Simulation summary

elementary step cyclo[C(CHC)CHCCHCHCH]* + O* -> cyclo[C(CHC)CCCHCHCH]* + OH* on the Ru(10-11) surface by harmonic transition-state theory on r²SCAN+rVV10//rev-vdW-DF2 (remark: the same calculation in rev-vdW-DF2 missed its lab check on barriers; the barrier may be too low, as DFT didn't follow the whole path) -> log10 of the forward rate constant in s⁻¹ (200 °C, per site at unit coverages) -4.5, log10 of the forward rate constant in s⁻¹ (300 °C, per site at unit coverages) -1.5, log10 of the forward rate constant in s⁻¹ (400 °C, per site at unit coverages) 0.7, log10 of the backward rate constant in s⁻¹ (300 °C, per site at unit coverages) 1.1
reaction step from Al(CH3)3Cl* and MoCl3* to Al(CH3)2Cl* and Mo(CH3)Cl3* on the Mo(111) facet by harmonic transition-state theory on rev-vdW-DF2 (remark: this method missed its lab check on barriers; the barrier may be far too high, as the path may not begin at the reactant's lowest pose; only an estimate, as no saddle converged) -> log10 of the forward rate constant in s⁻¹ (200 °C, per site at unit coverages) -13.0, log10 of the forward rate constant in s⁻¹ (300 °C, per site at unit coverages) -8.5, log10 of the forward rate constant in s⁻¹ (400 °C, per site at unit coverages) -5.3, log10 of the backward rate constant in s⁻¹ (300 °C, per site at unit coverages) -15.9